Computed values

crystal; space group; system; method; MLFF-predicted energy of ordering for MLFF-relaxed structures not relaxed in DFT [meV/atom]
Pd2GaSn; No. 11; pair: Ga Sn; a learned potential, in random cells that it relaxed and DFT didn't; 3
YScPt2; No. 59; pair: Sc Y; a learned potential, in random cells that it relaxed and DFT didn't; -4
Li2CoSnO4; No. 13; pair: Co Li; a learned potential, in random cells that it relaxed and DFT didn't; 20
LaMn2Ni3; No. 191; pair: Mn Ni; a learned potential, in random cells that it relaxed and DFT didn't; 44
Al3V(OH)12; No. 1; pair: Al V; a learned potential, in random cells that it relaxed and DFT didn't; 0.0
Tl2SnTe2; No. 8; pair: Sn Tl; a learned potential, in random cells that it relaxed and DFT didn't; 20